[r²SCAN-D4/SMD//B3LYP-D4] H3PO4-mediated Si–O bond scission in the SiO2 model cluster Si(OH)F2-OSiH3 in water, associative pathway, 2 additional explicit waters, etchant concentration 1 mol/L (remark: this method missed its lab check; the change with temperature is unreliable): log10 of the Eyring rate constant per bond (s⁻¹) at 80 °C and 1 M etchant = 5.1, log10 of the Eyring rate constant per bond (s⁻¹) at 160 °C and 1 M etchant = 4.9
[HSE06] Ga on As's site near the interface of Al2O3 on cation-terminated In0.5Ga0.5As(001), 0.7 Å into the In0.5Ga0.5As from interface 2, the lower cation-terminated (001) face of In0.5Ga0.5As against Al2O3, at a site bonded to 2 Ga + 2 In (remark: one site in one model; shallow levels aren't counted; includes a wider rearrangement of the stack; the defect moves or rebonds away from this site): thermodynamically stable charge state for EF at the In0.5Ga0.5As valence band maximum = 2 e, stable charge state at the CBM of In0.5Ga0.5As = 0.00 e
[r2SCAN] alpha-gallium mononitride, (Vac_N + P_N) complex, charge -1, Cs symmetry, local vibrational mode: the 2nd highest of 3, in a phonon gap (remark: its lab check passed, but had no case like this): vibrational frequency in the harmonic approximation = 441 1/cm
[HSE06 on r²SCAN geometries] amorphous In-Ga-Zn oxide (In:Ga:Zn = 2:1:2), H atom (neighbours Zn at 1.70 Å (which has 3 O), Zn at 1.71 Å (3 O); nearest O at 2.62 and 2.65 Å) at an O vacancy with one H 2.3 Å away (charge -1; as H on metal; the missing O was bonded to 2 In and 1 Zn; the metals nearest to the vacant site are In at 1.6 Å, In at 1.8 Å, Zn at 2.3 Å, Zn at 2.8 Å and Zn at 3.3 Å) (remark: such values missed their lab check, which had only other elements; a learned potential made the glass; metals trap two of the electrons, and in HSE06 such forms are almost never as stable as charge +1): nuclear quadrupole coupling constant C_Q of ²H = 0.053 MHz, quadrupole asymmetry parameter η = 0.56
[rev-vdW-DF2//r²SCAN+rVV10] clean Ge(111)-(2×2) with adatoms, reaction SiCl4(g) → SiCl3* + Cl* (dissociative adsorption; SiCl3 goes to the Ge rest atom and Cl to the Ge adatom) at an adatom and the nearest rest atom (bare Ge and bare Ge), periodic surface cell, 1.66 nm² (remark: r2SCAN+rVV10 missed its lab check on barriers): Ea from the adsorbed state = 0.57 eV, ΔE‡ measured from the infinitely separated reactants = 0.13 eV, Ea,rev = 1.17 eV, overall energy barrier (largest rise from any state to a later one) = 0.57 eV
[LAK on r²SCAN geometries] a-InZnO (In:Zn = 1:5), O atom (bonded to 4 Zn; 3.50 Å from the defect) at an O vacancy (charge 0; the missing O was bonded to 4 Zn; nearest metals Zn at 1.7 Å, Zn at 1.7 Å, Zn at 1.8 Å, Zn at 2.4 Å and Zn at 3.2 Å) (remark: such values missed their lab check; a learned potential made the glass): ¹⁷O quadrupolar coupling constant C_Q = -2.03 MHz
[r²SCAN on HSE06 geometries] monoclinic hafnium(IV) oxide, Br_O, charge 0, spin 1/2, on the O site with 3 Hf at a mean 2.08 Å, about C1 symmetry, nucleus: Hf with 7 O at 2.05 to 2.26 Å, 5.48 Å from the atom with the most spin: site spin magnetisation (Voronoi-cell integration) = 0.006 electrons
[transition-state theory on RPBE//r²SCAN+rVV10] otherwise H-passivated Si(110) surface, reaction Si2H6(g) → SiH3* + SiH3* (dissociative adsorption) at two top atoms that face each other across a trough (bare Si and bare Si), periodic surface cell, 1.25 nm² (remark: r2SCAN+rVV10 missed its lab check on barriers; a barrierless path may exist): log10 of the reaction rate per free site in s⁻¹ from the gas at 1 Torr and 400 °C = -5.1, log10 of the reaction rate per free site in s⁻¹ from the gas at 1 Torr and 600 °C = -3.3, log10 of the reaction rate per free site in s⁻¹ from the gas at 1 Torr and 800 °C = -2.1, log10 of the reaction rate per free site in s⁻¹ from the gas at 1 Torr and 1000 °C = -1.3
[PBEsol ΔSCF on r²SCAN+rVV10 geometries] β-Si3N4(10-10) slab terminated by 4.5 NH2 and 4.5 NH per square nanometer of surface, surface N atom (bonded to H and Si, and to W of the adsorbate; level with the adsorbate-free surface's top heavy atom) beside intact adsorbed WF6, adsorbed at an areal density of 0.76/nm² (remark: its lab check passed, but had no case like this; a bond of the surface opens): BE(N 1s) relative to E_vac of the surface prior to adsorption (single-line experimental calibration) = 402.07 eV, N 1s binding energy shift relative to the substrate peak = 0.59 eV
[rev-vdW-DF2] a 4-atom Ti cluster on bare AlN(10-10), lowest form found, unreacted with the surface (remark: the same calculation in r2SCAN+rVV10 missed its lab check; the intact adatom is only metastable; the flat form isn't level): energy gain per atom on clustering of isolated adatoms (positive if clustering is favourable) = 0.51 eV, energy to remove one atom from the cluster as an isolated adatom = 0.74 eV
[G0W0@ωB97X-D3(BJ)//ωB97X-D3(BJ)] gaseous Pd(NH2)(hfac), name: amido(hexafluoroacetylacetonato)palladium (remark: not checked against measurements): binding energy of occupied level 1 counted down from the HOMO, degenerate levels counted once = 9.5 eV, binding energy of occupied level 2 counted down from the HOMO, degenerate levels counted once = 9.7 eV, binding energy of occupied level 3 counted down from the HOMO, degenerate levels counted once = 10.0 eV, binding energy of occupied level 4 counted down from the HOMO, degenerate levels counted once = 10.7 eV, binding energy of occupied level 5 counted down from the HOMO, degenerate levels counted once = 11.2 eV, binding energy of occupied level 6 counted down from the HOMO, degenerate levels counted once = 12.0 eV
[ωB97M-V/SMD//B3LYP-D4] the aqueous cleavage of the Ge-H bond of Ge(GeH3)(SiH3)2-H (a cluster model of SiGe) by F⁻, 3 further explicit waters, etchant at 1 mol/L, direct path with no adduct (remark: this method missed its lab check): ΔE_elec of the reactant complex vs. separated reactants = -24.4 kJ mol⁻¹, electronic energy of the transition state relative to the separated reactants (Ge-F forms, Ge-H breaks and H transfer) = 126.9 kJ/mol, E_elec(PC) rel. to isolated reactants = 15.0 kJ mol⁻¹
[harmonic transition-state theory on r²SCAN+rVV10//rev-vdW-DF2] the reaction Ir(EtCp)(chd)* → Ir(chd)* + (EtCp)* on Ir(211) precovered with 5.5 H per nm², 1.82 nm² cell, chd: 1,3-cyclohexadiene (remark: the same calculation in rev-vdW-DF2 missed its lab check on clean surfaces' barriers; an adsorbate's ring lies on the surface, and has nearly left its metal; may be too fast, as any rise to the separated fragments isn't counted): log10(kf/s⁻¹) at 200 °C = 11.4, log10(kf/s⁻¹) at 300 °C = 11.7, log10(kf/s⁻¹) at 400 °C = 11.9
[r²SCAN+rVV10//rev-vdW-DF2] SiHCl3* → SiHCl2* + Cl*, Ni/Si-terminated NiSi(111), 1.9 Me-amd nm⁻² precoverage, 1.54 nm² cell, Me-amd: N,N'-dimethylacetamidinate (remark: not checked against measurements; the layer rearranges into a higher form than its reference, and a lower one may exist; the search may have missed a lower arrangement of the layer): ΔEr (each adsorbed species calculated separately) = -1.04 eV
[optB88-vdW//rev-vdW-DF2] the reaction Al(hfac)I* → AlI* + hfac* on Al/Cu-terminated η2-CuAl(001) (axes b < c < a), hfac: hexafluoroacetylacetonate (remark: the same calculation in rev-vdW-DF2 missed its lab check; the barrier may be too low, as DFT didn't follow the whole path): intrinsic activation energy of the surface step, from the adsorbed reactant = 1.60 eV
[ωB97X-D3(BJ)] transition state of the gas-phase abstraction Ru(EtCp)2 + F → Ru(cyclo[C(CHCH3)CHCHCHCH])(EtCp) + HF, on the doublet potential energy surface: magnitude of ν_imag = 1473 1/cm, r_Ru–F (extra reactant–reactant bond) = 2.70 angstrom, Mayer bond order of the additional Ru–F bond between the two reactants = 0.18, net Hirshfeld charge on the first reactant moiety = 0.32 e, sum of atomic spin populations over the first reactant = 0.88
[HSE06-D3(BJ)//r²SCAN+rVV10] bare TiO2 anatase (001), etch step CH3Cl(g) → CH3 (on 1 O) + Cl (on 1 Ti), with the surface's Ti-O parted (CH3Cl breaking its C-Cl bond), 1.28 nm^2 surface supercell (remark: not checked against measurements; the surface is metastable, as it has a lower form): Ea from the adsorbed state = 0.87 eV, relative energy of the transition state, with the separated reactants as zero = 0.24 eV, reverse reaction barrier = 1.89 eV
[RPBE on r²SCAN+rVV10 geometries] one vanadium atom on an unsupported hexagonal BN monolayer with a 21.8° tilt boundary of five- and seven-membered rings, with N-N bonds (remark: the same calculation in r2SCAN+rVV10 missed its lab check): E_sheet + E_free atom − E_sheet+atom at the most stable site = 2.75 eV, transition-state energy for penetration relative to the free atom = 0.48 eV, lowest-energy-site energy with respect to an adatom on the pristine monolayer = -2.47 eV, transition-state energy for passing through the sheet, relative to an adatom on the pristine sheet = 0.76 eV
[PBEsol ΔSCF on r²SCAN geometries] amorphous HfO2 and amorphous SiO2 between TiN(001) electrodes with 1.7 more O per nm², added O atom (bonded to 5 Ti at 2.08 to 2.24 Å; in the electrode's outer plane against the amorphous HfO2) at O on N's site (in the electrode's outer plane against the amorphous HfO2) in a stack (remark: atoms' shifts narrowly missed their lab check; one small model of the interface; the stack has a lower, rebuilt form; the oxide's binding energies are probably too high): Fermi-level-referenced O 1s binding energy (calibrated with one measured line) = 530.83 eV
[DD-RSH-CAM] orthorhombic diantimony triselenide, Cr_i (remark: a lower state may be missing; this method missed its lab check on levels): PL FWHM (300 K, electron capture, initial charge +3) = 0.35 eV
[r²SCAN with a full core hole] amorphous 1:4:1 indium-gallium-zinc oxide, O atom (of a hydroxyl; neighbours Ga at 1.93 Å (which has 4 O), In at 2.21 Å (5 O); H at 0.974 Å; 0.97 Å from the defect) at interstitial H (charge +1; as a hydroxyl; nearest metals Ga at 2.4 Å, Ga at 2.6 Å, In at 2.6 Å, Zn at 2.8 Å and In at 3.3 Å), broadening of 1 eV, energy axis shifted so the ZnO peak matches experiment (remark: such values missed their lab check; a learned potential made the glass; includes a lasting rearrangement of the glass): X-ray absorption onset E_onset at the O K edge (0.25 Mb criterion) = 533.65 eV, O K-edge absorption centroid position in the 528–548 eV window = 539.31 eV, energy position of peak 1 of 2 in the O K-edge X-ray absorption near-edge structure = 535.8 eV, O K-edge NEXAFS peak energy (2nd peak out of 2) = 545.8 eV
[DD-PBE0 on HSE06 geometries] diamond (carbon), (H_i + Mg_C) complex, charge 0, spin 1/2, about Cs symmetry, nucleus: C with 3 C at 1.46 to 1.53 Å and 1 Mg at 1.80 Å, with the most spin, mean of 2 alike: carbon-13 contact hyperfine coupling = 39.7 MHz, b(¹³C) (where A∥ = a + 2b) = 38.1 MHz, site spin magnetisation (Voronoi-cell integration) = 0.305 electrons
[r²SCAN ΔSCF] TiN(001)/a-SiO2/TiN(001) stack with 1.7 extra O atoms per nm², Si atom (bonded to 2 O at 1.66 to 1.76 Å, 1 N at 1.93 Å and 1 Ti at 2.56 Å; 2.9 Å from the defect's centre; 2.0 Å into the amorphous SiO2 from the electrode's outer plane) at H on O's site (2.0 Å into the amorphous SiO2 from the electrode's outer plane) in a stack (remark: atoms' shifts narrowly missed their lab check; one small model of the interface; the frozen core made Si's shifts 12% too large in test molecules): ΔEB(Si 2p) relative to the same atom in the defect-free system = -1.61 eV
[harmonic transition-state theory on r²SCAN+rVV10//rev-vdW-DF2] decomposition of adsorbed Al(CH3)3 to adsorbed Al(CH3)2 and adsorbed CH3 on Mo(321) with 7.2 preadsorbed Cl atoms per nm², cell cross-section 1.11 nm^2 (remark: the same calculation in rev-vdW-DF2 missed its lab check on clean surfaces' barriers; an adsorbed state may be short-lived; the layer rearranges into a higher form than its reference, and a lower one may exist; may be too fast, as any rise to the separated fragments isn't counted): log10(kf/s⁻¹) at 200 °C = 12.3, log10(kf/s⁻¹) at 300 °C = 12.5, log10(kf/s⁻¹) at 400 °C = 12.7